Computed values

We ran DFT-HSE06 on the Nb$_{\mathrm{Hf}}$-C$_{\mathrm{O}}$ complex in monoclinic hafnium oxide [No. 14] (charge +2, spin 1/2, on the O site with 3 Hf at a mean 2.08 Å, about C1 symmetry, nucleus: Hf with 7 O at 2.04 to 2.29 Å, 3.06 Å from the atom with the most spin) (remark: hardly checked against measurements for such a metal; the isotropic part lacks core polarization) and found that its ¹⁷⁷Hf HFC principal value A$_{ii}$ (lowest in magnitude) is 14.6 MHz, its hafnium-177 hyperfine interaction tensor eigenvalue with the middle absolute value is 15.0 MHz and its ¹⁷⁷Hf principal hyperfine coupling constant (largest in magnitude) is 18.1 MHz.